DFT results

At the GGA-PBEsol level, V3Mo3Pd2 in R32 shows a N(E) within ~0.2 eV of E<sub>F</sub> of 1.383 states/eV per atom, a G<sub>Hill</sub> of 88.89 GPa, an E<sub>Hill</sub> of 237.4 GPa, an elastic constant C<sub>11</sub> of 353.4 GPa, an elastic constant C<sub>12</sub> of 183.1 GPa and an elastic constant C<sub>13</sub> of 190.8 GPa.
According to r2SCAN+rVV10, C15b MgLaNi<sub>4</sub> has a N(E) within ~0.2 eV of E<sub>F</sub> of 0.898 states/eV per atom.